amorphous GeSe2 network, one Ne atom by transition-state theory on rev-vdW-DF2 on r2SCAN+rVV10 geometries (remark: not checked against measurements; a learned potential made the glass; uncertain by an order of magnitude or more; a real film may be far more permeable; in some cells the top is approximate, as no saddle converged) -> base-10 logarithm of the dilute-gas permeability P in mol/(m s Pa) at 25 °C, median across 5 cells -20.6, base-10 logarithm of the dilute-gas permeability P in mol/(m s Pa) at 200 °C, median across 5 cells -18.0, base-10 logarithm of the dilute-gas permeability P in mol/(m s Pa) at 400 °C, median across 5 cells -16.6